Calculated properties

Q: What does PBE give for In$_2$MnFeO$_6$ (space group P-6m2)?
A: The calculated E$_{gap}$ is 0.00 eV.

Q: What does LAK give for ScPb2TaO6 (space group Pmm2) (+1% biaxial strain in the (001) plane, other dimensions held)?
A: The calculated E$_{gap}$ is 3.13 eV.